DFT results

Crystal, Space group, System, Theory, Remark, Substitution energy [eV]
Mn3Al10, P6_3/mmc, "arsenic-on-aluminum substitution (As_Al) (12-fold site), 1 in 20", rVV10, doubtful: it includes the strain energy of another functional's geometry, 1.00
Chevrel-phase Mo6SnSe8, -, "arsenic-on-tin substitution (As_Sn), 1 in 4", GGA-PBEsol, -, 1.44